DFT results

DFT (r2SCAN) gives Co5Al6 in Immm (remark: the magnetic order is undecided) a magnetization M of 0.00 μB/atom.

DFT (r2SCAN) gives Cu9In11Se20 in I-4 a magnetization M of 0.00 μB/atom.

r²SCANh gives Bi16Zr7SiO40 in Cm a magnetization M of 0.00 μB/atom.

DFT (r2SCAN) predicts that Ni5Ge3 in P-62m has a magnetization M of 0.00 μB/atom.